Calculated properties

## Zr6AlSnC2 (Fm-3m, #225)
HISS results
computed band gap: 0.0 eV

## AgGaP2Se6 (P-31c, #163), -1% (0001) biaxial strain
HSE06+D3 results
computed band gap: 1.5 eV
experimental value: unstrained AgGaP2Se6 (β, trigonal): band gap = 1.91 eV